Calculated properties

Q: What does PBEsol give for the band of the Si-O stretch of O bonded to Hf and Si (mixed with the Hf-O stretch of O bonded to Hf and Si; one mode per cell) at the reacting site after the step Hf-O-H* + ZrCl4 → Hf-O-ZrCl3* + HCl (earlier: HfCl4 binds at O-H and loses Cl as HCl, then H2O replaces the grafted group's Cl with OH, releasing HCl (three times)) on OH-terminated α-cristobalite SiO₂(101) with 4.9 single Si-OH groups per nm² (1.6 nm² supercell) (remark: not checked against measurements; the product may have lower forms)?
A: The absolute IR intensity A per cell (E-field perpendicular to the surface) is 210 km/mol.

Q: What does r2SCAN ΔSCF give for a vacancy of Sc next to interstitial H in cubic Sc2O3 in Ia-3 (charge 0, on the Sc site with 6 O at 2.08 to 2.16 Å, atom: O with 1 O at 1.51 Å and 3 Sc at 2.17 to 2.31 Å, 4.3 Å from the defect) (remark: such values missed their lab check)?
A: The O 1s initial-state CLS vs. defect-free bulk is 2.79 eV.

Task: estimate the HSE06 on r2SCAN geometries result for an O atom (bonded to 1 Ga and 2 Zn; 2.91 Å from the defect) at an O vacancy (charge 0; the missing O was bonded to 2 Ga and 1 Zn; nearest metals Ga at 1.6 Å, Zn at 1.8 Å, Ga at 2.3 Å, Ga at 2.5 Å and Zn at 3.4 Å) in a-Ga-Zn-O (cation ratio Ga:Zn = 2:1) (remark: such values missed their lab check; a learned potential made the glass; the sign means little, as η is near 1).
Answer: nuclear quadrupole coupling constant C_Q of ¹⁷O 4.55 MHz

Q: What does r2SCAN with HSE06 band edges give for a palladium dopant on a silicon site (PdSi) in zircon (ZrSiO₄) (remark: less sure for a partly filled d or f shell; an unsure finite-size correction; the host's gap may be too narrow)?
A: The transition level (-3/-4) above Ev is 5.31 eV and the transition level (-3/-4) below Ec is 1.14 eV.

Task: estimate the TASK result for an O interstitial near where Al₂O₃ meets the (0001) face of GaN (GaN(0001) Ga-face/amorphous Al₂O₃, interface 1, 3.8 Å into the Al₂O₃, bonds to 2 Al + 1 O (q = 0), to 3 Al (q = -2)) (remark: one site in one model; a metastable level in HSE06; the same calculation in HSE06 missed its lab check).
Answer: ε(0/-1) − E_VBM, GaN 0.58 eV and ε(-1/-2) − E_VBM, GaN 0.29 eV

Q: What does ωB97M-V//r2SCAN+rVV10 give for SiH3(NMe2) adsorbed on Si(100)-(2×1), with one Br on each dimer atom (coverage 0.85 per nm², intact) (remark: not checked against measurements)?
A: The E_ads (negative for stable adsorption) is -0.40 eV.

Task: estimate the r2SCAN result for an O atom (bonded to 2 In, 1 Ga and 1 Zn; 3.03 Å from the defect) at an O vacancy holding one H (charge -1; as H on metal; the missing O was bonded to 1 In, 1 Ga and 1 Zn; nearest metals Ga at 1.5 Å, In at 1.8 Å, Zn at 2.1 Å, In at 3.6 Å and In at 3.6 Å) in amorphous In-Ga-Zn oxide (In:Ga:Zn = 2:1:1) (remark: such values missed their lab check; a learned potential made the glass; it may ionize in a larger cell; metals trap two of the electrons, and in HSE06 such forms are almost never as stable as charge +1).
Answer: nuclear quadrupole coupling constant C_Q of ¹⁷O -0.59 MHz and electric field gradient asymmetry parameter 0.81

Q: What does RPBE on rescaled rev-vdW-DF2 geometries give for inward diffusive transport of S at the mixed Al–Sc termination of Al₃Sc(111) (1.1 S/nm², most stable site at depth ≤ 2.15 Å → most stable site at 2.15–4.3 Å depth) (remark: not checked against measurements; metastable, as a structure with a displaced host atom lies over 1 eV lower; the saddle leads to a state with a displaced host atom; not the effective barrier, as the route passes a lower minimum that would trap the atom)?
A: The energy of the saddle point relative to the starting site, without zero-point energy is 1.14 eV.

Q: What does r2SCAN ΔSCF on r2SCAN+rVV10 geometries give for an In atom (in C2H6In; bonded to 2 C, and to O of the surface) of the adsorbed product of the step InMe3 → InMe2* + Me* on Ru(0001), with a quarter layer of O in hcp hollows (2×2) (coverage 0.99 per nm²) (remark: its lab check passed, but had no case like this; its calibration, in a metal, may not carry over; the product may have lower forms)?
A: The In 3d5/2 core-level binding energy relative to EF (calibrated against one experimental peak) is 445.44 eV.

Q: What does HSE06 give for the carbon-chlorine pair (CAl–ClO) in alpha-Al₂O₃ (charge +1, spin 1/2, about C1 symmetry, nucleus: Cl with 3 Al at 2.13 to 2.27 Å and 1 C at 2.39 Å, part of the defect, 2.39 Å from the atom with the most spin) (remark: the isotropic part lacks core polarization; in a test radical the isotropic part was over 25% off the all-electron value)?
A: The ³⁵Cl principal hyperfine coupling constant of smallest magnitude is 57.4 MHz, the intermediate-magnitude principal value of the ³⁵Cl hyperfine tensor is 57.5 MHz and the ³⁵Cl HFC tensor principal component (largest in magnitude) is 76.1 MHz.

Q: What does r2SCAN+rVV10 give for rocksalt MgO with 2 B_Mg and 2 N_O per 16 f.u. (lowest arrangement found, stress-free, space group Cc) (remark: not checked against measurements; the rock-salt cell is probably only metastable)?
A: The B effective coordination number is 3, the largest boron shift from the ideal position is 1.01 Å, the largest nitrogen shift from the ideal position is 0.23 Å and the largest oxygen shift from the ideal position is 0.39 Å.

Task: estimate the HSE06 on r2SCAN geometries result for a Ga atom (bonded to 5 O; 2.51 Å from the defect) at interstitial H (charge +1; as a hydroxyl; nearest metals Ga at 2.4 Å, Ga at 2.5 Å, Ga at 2.5 Å, Ga at 2.6 Å and In at 3.2 Å) in a-In-Ga-O (cation ratio In:Ga = 1:1) (remark: such values missed their lab check; a learned potential made the glass).
Answer: C_Q(⁷¹Ga) -28.2 MHz

Task: estimate the transition-state theory on ωB97M-V//r2SCAN+rVV10 result for the reaction H(g) + SiH2Cl* → SiH2* + HCl(g) (abstraction by a radical) at a surface Si atom on 4H-SiC(0001) with all other sites capped by H (H adsorbed on a neighbouring Si atom, 0.98 nm² slab cell) (remark: r2SCAN+rVV10 missed its lab check on barriers).
Answer: base-10 logarithm of the per-site rate (s⁻¹, per free site) of barrier crossing from the gas at 1 Torr and 1100 °C 3.2, base-10 logarithm of the per-site rate (s⁻¹, per free site) of barrier crossing from the gas at 1 Torr and 1350 °C 3.6 and base-10 logarithm of the per-site rate (s⁻¹, per free site) of barrier crossing from the gas at 1 Torr and 1600 °C 3.9

Q: What does HSE06 give for a scandium dopant on a germanium site (ScGe) in tetragonal GeO₂ (spin magnetic moments of 1 and 0 μB in charge states 0 and -1, respectively)?
A: The acceptor level (0/-1) above Ev is 0.25 eV and the acceptor level (0/-1) below Ec is 3.52 eV.

Task: estimate the ωB97X-D3(BJ) result for the gas-phase protolysis TiBr4 + CH3C(O)OH → Ti(CH3C(O)O)Br3 + HBr.
Answer: activation entropy at 298 K and 1 bar relative to the separated reactants on the singlet surface -153.3 J/(mol K) and ΔZPVE from the separated reactants to the singlet TS -9.5 kJ/mol

Q: What does rev-vdW-DF2 give for an ordered monolayer of the aminosilane C22H49NSi (O-H* + R-SiMe2(NMe2) → O-SiMe2R* + HNMe2, R = octadecyl) on hydroxylated rutile SnO2(110), with 4.7 terminal OH and 4.7 bridging OH per nm² (molecules packed at 2.33 per nm², 1 to a cell) (remark: this kind of calculation missed its lab check; sensitive to the slab's thickness)?
A: The coating thickness t (highest atom of the surface before coating to highest atom of the monolayer, H ignored) is 11.9 Å.

Q: What does r2SCAN give for an O atom (bonded to 3 In and 1 Zn; to 3 In without the defect; 2.70 Å from the defect) at an O vacancy (charge +2; the missing O was bonded to 2 In and 2 Zn; nearest metals Zn at 2.3 Å, In at 2.4 Å, In at 2.4 Å, Zn at 2.7 Å and In at 3.8 Å) in a-In-Zn-O (cation ratio In:Zn = 5:1) (remark: not checked against measurements; a learned potential made the glass; without the cell's charged background, about 0.2 eV higher per unit of positive charge; with the core hole its sign may differ)?
A: The initial-state contribution to the O 1s binding energy shift from the average over O atoms in the defect-free film is 0.39 eV and the defect-induced initial-state shift in the O 1s binding energy of the same atom is 0.87 eV.

Q: What does HSE06 ΔSCF on r2SCAN geometries give for the cadmium-vacancy pair (CdGa–VP) in zinc-blende GaP (charge +2, atom: P with 3 Ga at 2.32 to 2.36 Å and 1 Cd at 2.45 Å, 2.4 Å from the defect) (remark: such values missed their lab check, which had only other elements; one k-point can split like atoms by about 0.3 eV)?
A: The P 2p BE shift vs. pristine crystal is 0.16 eV.

Task: estimate the rev-vdW-DF2 result for SiCl3F adsorbed on Si-terminated HfSi(210) (axes b < c < a).
Answer: ΔZPE of adsorption 0.02 eV, adsorbate net charge from Bader charge analysis -0.10 e, ΔΦ (after minus before adsorption) at one adsorbate per 1.07 nm² -0.25 eV and wavenumber of the stiffest harmonic adsorbate mode 894 cm^-1

Task: estimate the optB88-vdW//rev-vdW-DF2 result for CF₃C(O)O adsorbed on Ir(111) with an O precoverage of 5.8 nm⁻² (1.03 nm² surface supercell) (remark: the same calculation in rev-vdW-DF2 missed its lab check on clean surfaces).
Answer: formation energy referenced to gas-phase H₂O, CH₄, HF and H₂ 3.61 eV and adsorption energy relative to that on the clean surface (positive = destabilized) 0.05 eV

Q: What does harmonic transition-state theory on RPBE//rev-vdW-DF2 give for the reaction Hf(NH2)I3* → HfI3* + NH2* on Hf/N-terminated HfN(100)?
A: The log10 of the forward rate constant in s⁻¹ at 200 °C is -2.1, the log10 of the forward rate constant in s⁻¹ at 300 °C is 0.5, the log10 of the forward rate constant in s⁻¹ at 400 °C is 2.4 and the log₁₀(k_−1/s⁻¹), reverse step, per site with θ = 1 for each reacting adsorbate, T = 300 °C is 10.6.

Q: What does rev-vdW-DF2 give for the reaction Si3H8* → SiH3SiH2SiH2* + H* on Si-terminated NbSi2(10-12) precovered with 3.9 N(CH3)2 per nm² (1.53 nm² cell) (remark: the surface itself rearranges; the layer rearranges into a higher form than its reference, and a lower one may exist)?
A: The TS Si···H distance (bond cleavage) is 2.04 Å, the magnitude of the imaginary frequency at the transition state in the rigid-slab approximation is 267 cm^-1, the Bader charge on the adsorbate in the transition state (net) is -1.07 e and the ΔZPE‡ (forward) is -0.11 eV.

Task: estimate the r2SCAN ΔSCF on HSE06 geometries result for an Al atom (bonded to 4 O at 1.76 to 1.88 Å and 1 N at 1.98 Å; bonded to the added N; 3.2 Å into the amorphous Al2O3 from the interface) at an O vacancy with added N (charge +5; 5.0 Å into the amorphous Al2O3 from the interface) in a stack of a-Al₂O₃ on a-InGa₃Zn₂O₈ (remark: atoms' shifts narrowly missed their lab check; one small model of the interface; includes a wider rearrangement of the stack; atoms move off their sites; the frozen core made Al's shifts 12% off in test molecules).
Answer: Al 2p core-level shift with respect to the mean binding energy in the interior of a-Al₂O₃ without the defect 1.38 eV

Task: estimate the optB88-vdW//rev-vdW-DF2 result for the surface reaction CH₃CH₂CH₂CH* → CH₃CH₂CH₂C* + H* over η2-CuAl(001) (Al/Cu termination, b < c < a setting) (remark: not checked against measurements).
Answer: ΔrE for separately adsorbed species 0.54 eV

Task: estimate the rev-vdW-DF2 result for an ordered monolayer of the alcohol C18H38O (R-OH → RO* + H*, R = octadecyl, H* on a surface anion) on uncoated AlN(10-10) substrate (molecules packed at 3.24 per nm², 1 to a cell) (remark: this kind of calculation missed its lab check; such tilts were far too large).
Answer: chain tilt angle from the surface normal 54 deg

Task: estimate the PBEsol result for antipolar orthorhombic (Pbca) Hf₀.₂₅Zr₀.₇₅O₂ doped with 6.25 cat.% Sc, charge-compensated by oxygen vacancies on 1.56% of the O sites (zero stress, one Zr₂₃Hf₇Sc₂O₆₃ special quasirandom structure (SQS)) (remark: not checked against measurements).
Answer: shortest pseudocubic lattice parameter 5.015 Å, intermediate-length cell edge in the pseudocubic setting 5.076 Å and length of the longest pseudocubic cell edge 5.233 Å

Task: estimate the result of a mean-field microkinetic model on r2SCAN+rVV10//rev-vdW-DF2 (worse than guessing on published processes) for thermal ALD of CuAl2 on Al/Cu-terminated θ-CuAl2(101) from Cu(hfac)(vtms), then Al(CH3)3, then H2 (doses: 10 Pa for 2 s then 100 Pa for 10 s then 100 Pa for 10 s, with 5 s purges, hfac: hexafluoroacetylacetonate, vtms: vinyltrimethylsilane, SiC5H12) (remark: this model missed its lab check; the precursor already loosens a ligand as it lands; the model has no sink for the precursor's carbon, so any that stays limits growth; saturation is unsure, as dense layers rebuild the surface; no growth of CuAl2, with solid AlF3 favoured; that may be false, as this functional puts deposition too far uphill).
Answer: net growth per cycle (GPC) of Al at 100 °C 0.00 atoms/nm² and net growth per cycle (GPC) of Cu at 100 °C 0.00 atoms/nm²

Task: estimate the ωB97M-V//ωB97X-D3(BJ) result for the gas-phase ion-pair formation e⁻ + GeMe(NMe2) → GeMe⁻ + NMe2⁺ (rearranged) + e⁻ (remark: not checked against measurements).
Answer: thermodynamic threshold (T = 0 K) 8.29 eV

Q: What does PBEsol ΔSCF on HSE06 geometries give for a Zr atom (bonded to 6 O at 2.04 to 2.31 Å; 2.5 Å from the defect's centre; 4.1 Å into the amorphous ZrO2 from the interface) at an O vacancy (charge +2; 5.6 Å into the amorphous ZrO2 from the interface) in a stack of amorphous ZrO2 on amorphous Al2O3 (remark: atoms' shifts narrowly missed their lab check; one small model of the interface; includes a wider rearrangement of the stack)?
A: The Zr 3d core-level shift with respect to the mean binding energy in the interior of a-ZrO₂ without the defect is 0.45 eV, the initial-state (IS) core-level shift ΔEIS of Zr 3d, with the mean binding energy inside the defect-free amorphous ZrO₂ taken as zero is 0.43 eV and the final-state shift ΔEFS(Zr 3d) vs. the mean line inside a-ZrO₂ without the defect is 0.02 eV.

Q: What does transition-state theory with Eckart tunneling on PW6B95-D3(BJ)//ωB97X-D3(BJ) give for the gas-phase oxidative addition Ru(cod)(CO)2 + H2O → RuH(cod)(OH)(CO)2 (cod: 1,5-cyclooctadiene) (remark: the same calculation in ωB97M-V missed its lab check on rates; may be far slower at low pressure)?
A: The decadic logarithm of the reaction rate constant in cm³ per molecule per second at 100 °C in the high-pressure limit is -26.7, the decadic logarithm of the reaction rate constant in cm³ per molecule per second at 200 °C in the high-pressure limit is -24.2, the decadic logarithm of the reaction rate constant in cm³ per molecule per second at 300 °C in the high-pressure limit is -22.4 and the decadic logarithm of the reaction rate constant in cm³ per molecule per second at 400 °C in the high-pressure limit is -21.1.

Q: What does DD-PBE0 on HSE06 geometries give for a manganese dopant on a magnesium site (MnMg) in periclase (MgO) (charge +1, spin 2, about D4h symmetry, nucleus: Mg with 6 O at 2.07 to 2.11 Å, 4.24 Å from the atom with the most spin, mean of 2 alike) (remark: the isotropic part lacks core polarization)?
A: The isotropic HFCC of magnesium-25 is -0.51 MHz and the b(²⁵Mg) = (A∥ − a)/2 is -0.11 MHz.

Task: estimate the DD-PBE0 on HSE06 geometries result for the nitrogen-nitrogen pair (NO–NO) in bixbyite Y₂O₃ (charge +2, spin 1, about C2 symmetry, nucleus: Y with 4 O at 2.18 to 2.21 Å and 2 N at 2.36 Å, 2.36 Å from the atom with the most spin) (remark: the isotropic part lacks core polarization).
Answer: ⁸⁹Y isotropic hyperfine coupling constant 8.55 MHz and ⁸⁹Y uniaxial hyperfine constant (A∥ − a_iso)/2 -3.28 MHz